BaSiP2 (space group C2/c) was studied in r2SCAN+rVV10, where its lattice thermal conductivity along a at 300 K by the Boltzmann equation in r2SCAN equals 1.32 W/(m K), its lattice thermal conductivity along b at 300 K by the Boltzmann equation in r2SCAN equals 1.32 W/(m K), its lattice thermal conductivity along c at 300 K by the Boltzmann equation in r2SCAN equals 0.76 W/(m K), its free path beyond which half of the heat is carried at 300 K by the Boltzmann equation in r2SCAN equals 12.5 nm, its mean lattice thermal conductivity with one isotope of each element at 300 K by the Boltzmann equation in r2SCAN equals 1.13 W/(m K) and its share of the heat-carrying phonons' scattering that is by four-phonon collisions at 300 K by the Boltzmann equation in r2SCAN equals 13.9 %.
beta-MoMgO₄ was studied in DD-r2SCANH with spin-orbit coupling, where its excess of the least direct gap over the band gap by DD-r2SCANH equals 0.05 eV.
Within r2SCAN, from the optical spectrum, Hf2Zn3 (space group Cmcm) is found to have a plasma energy of the free electrons of 3.90 eV.
Zr6C3O2 (space group C2/m) was studied in DFT-r2SCAN, where its volume equals 14 Å³/atom.
HgCu₂SiSe₄ (001) (space group I4̄2m, No. 121) was studied in r2SCAN+rVV10 (remark: may be polar), where its surface energy equals 1.2 J/m2.
Ca₃SbBO₃ (space group P6₃/mmc, No. 194) was studied in r2SCAN with independent particles and HSE06's gap, at 589 nm, where its birefringence at 589 nm, if that lies below the direct gap equals 0.108 and its refractive index at 589 nm, if that lies below the direct gap equals 2.43.
Within strained cells' levels (r2SCAN, without spin-orbit coupling), Ga₄TeSe₃ (space group P6₃mc, No. 186) is found to have an electrons' deformation potential of 5.2 eV.
Within r2SCANh, CdAg₂O₄ (space group I4₁/amd, No. 141) is found to have an electronic permittivity of 5.99, a lowest optical vibration at Γ of 40 cm⁻¹ and a highest vibration at Γ, with the longitudinal shift of 660 cm⁻¹.
Within r2SCAN+rVV10 with independent particles and HSE06's gap, InSbSe (space group Pm, No. 6) is found to have a spread of the onset of absorption between polarisations of 0.58 eV, an electronic permittivity by independent particles of 8.52, a limiting solar efficiency of a film 500 nm thick of 18.8 % and an absorption coefficient at 589 nm of 2.07 per μm.
In₂BaP₂ (001) (space group P2₁/m, No. 11) was studied in DFT-r2SCAN, where its surface energy equals 0.4 J/m2.
Within isotropic Eliashberg theory in r2SCAN, Ti₈C₂N₃ (space group C2/m, No. 12) is found to have a superconducting temperature by isotropic Eliashberg theory in r2SCAN of 0.2 K.
Au₂SrGeSe₄ (space group I222, No. 23) was studied in r2SCAN+rVV10, where its formation energy equals -0.7 eV/atom.